With r2SCAN+U, we obtain for O27 Sr12 Ti8 (P1̄) a stiffness matrix element C45 of -0.2 GPa, a stiffness matrix element C46 of -0.4 GPa and a stiffness matrix element C56 of -0.1 GPa.
Calculations on Cu2 Rh3 Sr1 (P6/mmm) with r2SCAN yield a principal EFG component Vzz at the Sr site of 1.84 ×10²¹ V/m², a Sr-site field-gradient asymmetry parameter of 0.00, a magnitude of the Sr quadrupole coupling constant of 13.6 MHz, a highest-frequency Sr NQR line of 2.26 MHz, a principal EFG component Vzz at the Rh site of 1.96 ×10²¹ V/m² and a Rh-site field-gradient asymmetry parameter of 0.84.